Pb on Zn's site in Zn4SeS3 (P-43m) (an ordered alloy, with the pure elements as reservoirs) was studied in rev-vdW-DF2 with HSE06 band edges (remark: not checked against measurements), where its defect formation energy E^f for a mid-gap Fermi level equals 1.99 eV and its energetically most favorable charge state, Fermi level halfway between VBM and CBM equals 0.00 e.